| compound | system | theory | remark | QCC C_Q for Zn-67 [MHz] |
|---|---|---|---|---|
| amorphous Ga-Zn-O with Ga:Zn = 1:5 | Zn atom (bonded to 4 O; 3.86 Å from the defect) at interstitial H (charge -1; as H on metal; nearest metals Zn at 1.6 Å, Ga at 1.7 Å, Ga at 3.1 Å, Zn at 3.2 Å and Zn at 3.4 Å) | HSE06 on r2SCAN geometries | such values missed their lab check; a learned potential made the glass; usually not the lowest form at this charge | -29.2 |